Task: estimate the r2SCAN+D3(BJ) result for C22H4F8O2 (space group P-1, no. 2) (at a pressure of 6 GPa) (remark: without LO-TO splitting).
Answer: highest zone-center phonon frequency 3334 cm⁻¹

Task: estimate the r2SCAN meta-GGA result for AuNb8Ni3 (space group C2/m, no. 12).
Answer: mean distance from the Au site to its 12 nearest neighbours 2.808 Å

Q: What does HSE06 hybrid DFT give for Bi3Se4 (space group R-3m, no. 166)?
A: The density of states within about 0.2 eV of the Fermi level is 0.346 states/eV per atom.

Q: What does WC give for SrLa4Mg (space group P4/mmm)?
A: The volume is 35 Å³ per atom.